the CH3N(CH2)CH2/Cu(111) adsorption system was studied in r²SCAN+rVV10//rev-vdW-DF2 (remark: the same calculation in rev-vdW-DF2 missed its lab check), where its formation energy referenced to gas-phase CH4, NH3 and H2 equals 3.78 eV.

the dissociation of adsorbed H2 into 2 H adatoms on Rh(111) with CH2CHCH2 preadsorbed at 2.0 nm⁻² (periodic surface cell of 1.01 square nanometres) was studied in optB88-vdW//rev-vdW-DF2 (remark: the same calculation in rev-vdW-DF2 missed its lab check on clean surfaces' barriers; it may split as it lands), where its reaction barrier measured from the adsorbed reactant equals 0.01 eV.

As-doped 3C-SiC (F-43m, 7.6×10²⁰ cm⁻³, 1.56% of Si sites substituted) (periodic dopants in charge state q = 0, undoped lattice parameters from r2SCAN, w/o SOC) was studied in LAK on r²SCAN geometries (remark: not checked against measurements), where its E_F relative to the CB edge (undoped host, equal number of excess electrons, jellium countercharge) equals 0.411 eV.

Li2AuGa (space group #216) (r2SCAN lattice parameters and atomic positions) was studied in HSE06, where its G/A (ballistic) across (001) equals 0.855 ×10¹⁵ S/m², its G/A (ballistic) across (110) equals 0.831 ×10¹⁵ S/m² and its G/A (ballistic) across (111) equals 0.848 ×10¹⁵ S/m².

The reaction Zr* + SiF4(g) → [1 Si in Zr's place]* + ZrF4(g) at a top Zr atom (originally bonded to 6 O) on bare (-111) surface of monoclinic ZrO2 (in-plane supercell area: 1.33 nm2) was studied in ωB97M-V//r²SCAN+rVV10 (remark: not checked against measurements), where its reaction energy ΔE of the surface conversion equals 2.37 eV.

The reaction [C4H9S]* + Ru(EtCp)2 → EtCp* + [C4H9S]Ru(EtCp) (Ru(EtCp)2 = bis(ethylcyclopentadienyl)ruthenium) at a full inhibitor layer of butanethiol (bound by BuSH + OH* → C4H9S* + H2O; 5.6 per nm²) on native copper oxide modeled as Cu2O(100) with 5.6 bridging OH nm⁻² (1.43 nm² surface unit cell, gas-phase pressure of 10 Pa) was studied in transition-state theory on HSE06-D3(BJ)//r²SCAN+rVV10 (remark: not checked against measurements; a surface atom is drawn up, over an unknown barrier; an inhibitor lifts off the surface, over an unknown barrier; crowded by its periodic images; from a constrained structure, not a true saddle; with estimated vibrations), where its Arrhenius parameter E_a for the rate constant from the adsorbed state at 250 °C equals 6.77 eV and its log10[k(250 °C)/s⁻¹] for the adsorbed precursor state reacting equals -51.2.

TaPd2 (space group #71) was studied in r²SCAN + spin-orbit coupling + Boltzmann transport (remark: the same calculation in r2SCAN missed its lab check), where its phonon-limited electrical resistivity along a at 373 K equals 17.1 μΩ cm, its ρ_ph along the b axis at 373 K equals 15.4 μΩ cm, its phonon-limited electrical resistivity along c at 373 K equals 40.4 μΩ cm and its orientationally averaged phonon-limited resistivity at 373 K equals 20.2 μΩ cm.

RuO4 adsorbed on silicon (100)-(2×1) terminated with one Cl per dimer atom (coverage 0.85 per nm², reacted: split into Ru (on Si) and 4 × O (on Si), 4 Ru-O bonds opened) was studied in rev-vdW-DF2//r²SCAN+rVV10 (remark: not checked against measurements; other products may be lower), where its E_ads for reactive adsorption from the gas phase (negative if exothermic) equals -5.99 eV.

Within LAK + defect scattering theory, C substituting for Ni in an off-center position in Ni2Al3 (space group #164) (remark: not checked against measurements) is found to have a direction-averaged residual resistivity per atomic percent in the dilute limit of 54.5 μΩ cm per at.%.

t-phase (P42/nmc) ZrO2 with Si dopants on 6.25% of cation sites filling adjacent cation planes in turn, planes normal to b in the polar phase (fully relaxed Zr30Si2O64 supercell) was studied in HSE06 (remark: the same calculation in r2SCAN+rVV10 missed its lab check), where its ⟨ε^S⟩, static relative permittivity equals 38.0, its lowest principal static dielectric constant at constant strain equals 22.5, its intermediate principal value of the clamped static dielectric tensor equals 40.9 and its largest principal static dielectric constant at fixed strain equals 50.6.

Bi on Ga's site in β-Ga2O3 (space group C2/m) (charge 0, on the Ga site with 6 O at 1.94 to 2.07 Å) was studied in r2SCAN (remark: such values missed their lab check), where its O 1s binding energy shift from the defect-free crystal in the initial-state approximation, for one atom 2.2 Å from the defect centre (lower value of 2 site types at this distance) equals -0.38 eV, its average initial-state O 1s core-level shift (CLS, binding-energy scale) from pristine bulk for 2 atoms in the shell 2.2 Å from the defect center, higher in value of the shell's 2 environments equals -0.19 eV, its initial-state shift in O 1s core-electron binding energy (ΔCEBE) from its perfect-crystal value, for a single atom 2.3 Å from the defect center equals -0.12 eV, its initial-state O 1s core-level binding-energy shift relative to the perfect crystal, averaged over 2 atoms 2.4 Å from the defect center equals -0.08 eV, its initial-state shift in O 1s core-electron binding energy (ΔCEBE) from its perfect-crystal value, for a single atom 3.1 Å from the defect center equals 0.41 eV and its initial-state O 1s core-level binding-energy shift relative to the perfect crystal, averaged over 2 atoms 3.5 Å from the defect center equals 0.12 eV.

Within HSE06, the vacancy–Si complex (V_As–Si_Ga) in gallium(III) arsenide (spin state with total moment 1 μB for defect charge +1 and 0 μB for defect charge 0) (remark: one charge is never the lowest (negative U); such values missed their lab check) is found to have a PL FWHM (0 K, electron capture, initial charge +1) of 0.19 eV.

Within B3LYP-D4/C-PCM, the second intermediate in the aqueous cleavage of the Si-O bond of Si(OH)3-OSi(OH)F2 (a cluster model of SiO2) by HF with H3O⁺ (3 further explicit waters, etchant at 1 mol/L, its parts already together, associative path; at this point: adduct) is found to have a length of the Si–O bond to the leaving group of 1.737 angstrom, a Si–F distance to the incoming group of 1.723 angstrom and a ∠(new ligand–central atom–leaving group) of 177 °.

Within r²SCAN+rVV10, α-PbO2-type TiO2 with 1 Hf for Ti in 16 formula units (stress-free, space group C2) (remark: not checked against measurements; the α-PbO2-type cell's phonons weren't tested) is found to have a lattice constant along the shortest axis of 4.561 angstrom, a second-longest unit-cell edge of 4.904 angstrom, a longest unit-cell edge of 5.512 angstrom, a volume per formula unit of 30.82 Å³ and a maximum atomic offset with respect to the ideal structure of 0.15 angstrom.

Within optB88-vdW//r²SCAN+rVV10, the reaction O-H* + HfCl4 → O-HfCl3* + HCl on disordered RuO2 layer on Ru(0001), with 3.8 OH per nm² (a model of ruthenium's native oxide) (1.57 nm² cell) (remark: not checked against measurements; its electronic state is in doubt; one patch of a glass that a learned potential made) is found to have a reaction energy with the products still adsorbed, referenced to the separated reactants of -0.93 eV, a reaction energy between isolated reactants and isolated products of -0.48 eV and an energy of desorption of the volatile product of 0.45 eV.

Within r2SCAN, Ni3S2 (space group R32) (r2SCAN structure) is found to have a G/A (ballistic) across (0001) of 0.389 ×10¹⁵ S/m², a G/A (ballistic) across (10-10) of 0.398 ×10¹⁵ S/m², a G/A (ballistic) across (11-20) of 0.400 ×10¹⁵ S/m² and a G/A (ballistic) across (10-11) of 0.414 ×10¹⁵ S/m².

Within DD-PBE0 on HSE06 geometries, a C substitutional on O (C_O) in ordered Hf0.5Zr0.5O2 (space group #7) (polar orthorhombic phase, Hf and Zr in alternate (001) planes, charge +3, spin 1/2, on the O site with 2 Hf and 2 Zr at a mean 2.19 Å, about C1 symmetry, nucleus: O with 2 Zr at 2.12 to 2.30 Å and 2 Hf at 2.12 to 2.33 Å, 2.76 Å from the atom with the most spin) is found to have a ¹⁷O isotropic hyperfine coupling constant of -12.4 MHz, an axial component of the ¹⁷O hyperfine tensor, (A∥ − A_iso)/2 of -4.64 MHz and a site spin magnetisation (Voronoi-cell integration) of 0.032 electrons.

Within HSE06, the H–Mg complex (H_i–Mg_Si) in beta-silicon nitride (space group #176) (q = 0, S = 1/2, approximate Cs symmetry) is found to have a total hydrogen spin population of 0.00 electrons, a total magnesium spin population of 0.00 electrons, a total nitrogen spin population of 1.00 electrons and a total silicon spin population of 0.01 electrons.

An O atom (of a hydroxyl; neighbours Zn at 2.09 Å (which has 5 O), In at 2.18 Å (6 O), Zn at 2.28 Å (4 O); H at 0.972 Å; 0.97 Å from the defect) at interstitial H (charge -1; as a hydroxyl; nearest metals Zn at 2.6 Å, Zn at 2.7 Å, In at 2.7 Å, Ga at 3.1 Å and Ga at 3.3 Å) in amorphous InGaZnO4 was studied in r2SCAN (remark: not checked against measurements; a learned potential made the glass; metals trap two of the electrons, and in HSE06 such forms are almost never as stable as charge +1; includes a lasting rearrangement of the glass; without the cell's charged background, about 0.2 eV higher per unit of positive charge; with the core hole its sign may differ), where its O 1s binding energy shift in the initial-state approximation, relative to the O mean in the pristine film equals 0.91 eV and its initial-state O 1s core-level binding energy shift relative to the same atom in the defect-free structure equals 0.89 eV.

Si nitride Si-N bond cleavage by F⁻ (Si(NH2)F2-N(SiH3)2 cluster, water as solvent) (3 added explicit waters, c(etchant) = 1 mol/L, along the associative path) was studied in ωB97M-V/SMD//B3LYP-D4 (remark: this method missed its lab check), where its E_el(INT3, adduct) − E_el(separated reactants) equals -67.6 kJ/mol, its electronic energy of the fourth transition state relative to the separated reactants (Si-N breaks and H transfer) equals -52.5 kJ/mol and its electronic energy of the post-reaction complex with respect to the separated reactants equals -113.2 kJ/mol.

C2H4(ads) on RuAl(100) with Al termination was studied in RPBE//rev-vdW-DF2 (remark: the same calculation in rev-vdW-DF2 missed its lab check on binding energies), where its ΔG_ads (harmonic approximation, 200 °C, 10 Pa) equals 0.69 eV, its ΔG_ads (harmonic approximation, 300 °C, 10 Pa) equals 0.94 eV and its ΔG_ads (harmonic approximation, 400 °C, 10 Pa) equals 1.18 eV.

the aqueous cleavage of the Si-O bond of Si(OH)3-OSiH3 (a cluster model of SiO2) by water (1 further explicit water, in pure water, associative path) was studied in ωB97M-V/SMD//B3LYP-D4 (remark: this method missed its lab check), where its ΔG‡ at 25 °C (maximum rise in G from the reactants or any prior minimum) equals 112.5 kJ/mol and its log10(k_Eyring/s⁻¹) per bond at 25 °C in pure water equals -6.9.

the gas-phase dissociative electron attachment e⁻ + SiH2(OMe2) → SiH(OMe2)⁻ (as loosely held pieces) + H was studied in PBE0-D3(BJ)//ωB97X-D3(BJ) (remark: not checked against measurements), where its thermodynamic threshold energy at 0 K equals 2.39 eV.

gaseous BEt2Cl (name: chlorodiethylborane) was studied in ωB97M-V//ωB97X-D3(BJ), where its energy of the optimised cation relative to the vertically ionised molecule equals -0.56 eV.

A Na substitutional on Y (Na_Y) in YAG (yttrium aluminum garnet) was studied in HSE06, where its zero-phonon transition energy for electron capture by the q = -1 defect equals 4.94 eV, its structural relaxation energy after a defect of charge -1 captures an electron equals 1.30 eV, its avg. phonon energy (e⁻ capture at q = -1) equals 67 meV, its Huang–Rhys factor (lower bound) for electron capture in the -1 charge state equals 19.5, its classical electron capture barrier for charge state -1 equals 2.55 eV and its E_em (radiative e⁻ capture, initial charge -1) equals 3.64 eV.

N at the coincidence interface of Mo(110) with O-terminated α-quartz SiO2(0001) (one solute atom per 1.19 nm², matched at 17:6 surface cells, rotated by 4.7°, SiO2 strained by -0.9% and -4.3%) was studied in PBEsol (remark: the same calculation in r2SCAN missed its lab check; an idealized interface, with no sites tried inside the SiO2; the partner has distorted; the conductor would break within itself first; the fracture surfaces are metastable; the bare oxygen-rich face may have a lower form), where its solute-induced change in the work of separation per solute atom in the Rice-Wang model, solute on the Mo side after fracture (negative = embrittling) equals -1.33 eV.

the magnesium–palladium neutral-atom pair in isolation (lowest state found, positive when the dipole vector (− to +) points toward Pd) was studied in scalar-relativistic r²SCAN, where its dipole moment at R = 0.5 Å equals 1.27 D, its dipole moment at R = 0.6 Å equals 1.90 D, its dipole moment at R = 0.7 Å equals 0.44 D, its dipole moment at R = 0.8 Å equals 0.66 D, its dipole moment at R = 0.9 Å equals 2.14 D and its dipole moment at R = 1 Å equals 3.86 D.

antipolar o-ZrO2 (Pbca) with Sn substituted at 3.12% of the cation sites (unstressed, disorder represented by a single Zr31SnO64 quasirandom cell) was studied in r²SCAN+rVV10 (remark: not checked against measurements), where its shortest axis of the pseudocubic unit cell equals 5.031 angstrom, its intermediate pseudocubic lattice parameter equals 5.082 angstrom and its longest pseudocubic lattice parameter equals 5.258 angstrom.

Within r²SCAN+rVV10//rev-vdW-DF2, Cl–H bond scission of HCl* to Cl* + H* over the Al termination of Al3Ta(110) (remark: not checked against measurements) is found to have a ΔE_rxn (species adsorbed separately) of -1.33 eV.

Within LAK with a full core hole on r²SCAN geometries, the mean spectrum of 8 random O atoms in amorphous mixed oxide of indium, gallium and zinc in the atomic proportions 5:1:3 (defect-free, melt-quenched sample 4, broadened by 1 eV, energy scale aligned to the experimental peak of ZnO) (remark: such values missed their lab check; a learned potential made the glass) is found to have an O K-edge onset energy (σ = 0.25 Mb) of 531.55 eV, a center of mass of the O K-edge XAS spectrum between 528 and 548 eV of 538.35 eV, a photon energy of the 1st of 2 absorption maxima at the oxygen K edge of 534.2 eV and an energy of the 2nd of 2 peaks in the O K-edge XANES of 538.3 eV.

Within r²SCAN-D4/SMD//B3LYP-D4, wet-chemical scission of the organosilicate low-k model compound Si(CH3)(OH)2–OSiH3 at its Si–O bond by OH⁻ plus N(CH3)4⁺ in aqueous medium (reactants plus 3 explicit H2O, preformed etchant complex conc. 1 M, associative mechanism) (remark: this method missed its lab check) is found to have a ΔG‡ at 25 °C (maximum rise in G from the reactants or any prior minimum) of 62.6 kJ/mol and a common logarithm of the transition-state theory (TST) rate per bond per second with 1 molar pre-associated etchant at 25 °C of 1.8.

Within optB88-vdW//rev-vdW-DF2, the reaction HCOOH* → COOH* + H* on Mo(110) precovered with 5.3 Br per nm² (1.12 nm² cell) (remark: the same calculation in rev-vdW-DF2 missed its lab check on clean surfaces' barriers; the barrier may be too high, as the path starts above the reactants' lowest state; the layer rearranges into a higher form than its reference, and a lower one may exist) is found to have an E_TS(covered) − E_TS(clean), both relative to the gas phase of 0.63 eV.